Simulation summary

crystal, space group, system, functional, result
Pd2Zn5(100) surface, "P4/mbm, No. 127", t_film = 13.1 Å, PBEsol, density of states within about 0.2 eV of the Fermi energy 0.369 states/eV per atom
LaCoAl, Pbcm, "(100) surface, 16.7 Å film", r2SCAN+rVV10, density of states within about 0.2 eV of the Fermi energy 0.718 states/eV per atom
MgNiSi, P4/nmm, "(100) surface, 7.7 Å film", MVS, density of states within about 0.2 eV of the Fermi energy 0.478 states/eV per atom
LaGaSe2, Cmcm, -, TASK, density of states within about 0.2 eV of the Fermi energy 0.120 states/eV per atom
Ti6Bi2N, "P-3m1, No. 164", -, r2SCAN+rVV10+SOC, density of states within about 0.2 eV of the Fermi energy 0.940 states/eV per atom
K3Sb2, C2/c, "(110) surface, 12.9 Å film", r2SCAN, density of states within about 0.2 eV of the Fermi energy 0.714 states/eV per atom
Sc4Pt2CuZn, R-3m, "(11-20) surface, 4.6 Å film", HISS, density of states within about 0.2 eV of the Fermi energy 0.602 states/eV per atom
ScMoC2, -, "thin film exposing the (11-20) face, thickness ≈ 8 Å, indices referred to the ordered cell, Hf substituted for the outermost Sc", TM, density of states within about 0.2 eV of the Fermi energy 0.541 states/eV per atom; spin polarisation near the Fermi level 1.77 %; maximum atom-resolved spin moment 0.401 μ_B